| crystal | symmetry | case | method | remark | result |
|---|---|---|---|---|---|
| InAlS₂Se | Cmc2₁, No. 36 | ε_biax = +3% in the (010) plane | HSE06+D3 | - | volume 24 Å³ per atom |
| ordered Rb₂K₀.₅Na₀.₅Bi | P6̄m2, No. 187 | - | r2SCAN+D4 | doubtful: it includes the strain energy of another functional's geometry | formation energy -0.5 eV per atom |
| Ba₃Mn₂O₃S₄ | P6₃, No. 173 | - | DFT (r2SCAN) | - | density of states within about 0.4 eV of the Fermi level 0.181 states/eV per atom; spin polarisation near the Fermi level 99.23 %; largest spin moment on one atom 3.824 μB |
| Cr₄BC | P4/mbm, No. 127 | - | PET-OMat-S (machine-learned potential) | - | elastic constant C44 169.2 GPa; Poisson's ratio (Hill average) 0.251; longitudinal speed of sound in a polycrystal 8.609 km/s; transverse speed of sound in a polycrystal 4.965 km/s; elastic Debye temperature 785.0 K |